Calculated properties

| Crystal | Space group | Case | Functional | Remark | Result |
|---|---|---|---|---|---|
| TiPd2Sn | I4/mmm | (100) surface, 6.4 Å film | TM | doubtful: it includes the strain energy of another functional's geometry | surface energy 1.86 J/m2 |
| Sc₆SnPbS | #156 | - | MACE-MPA-0 (machine-learned potential) | - | volume 22.6 Å³/atom |
| CdHg₂Zn₂Se₅ (010) surface | #44 | 8.3-Å-thick slab | r2SCAN | - | electron affinity 4.45 eV |
| BaSrZn₂Sn₂ | #164 | - | MS0 | - | density of states within about 0.4 eV of the Fermi level 0.305 states/eV per atom |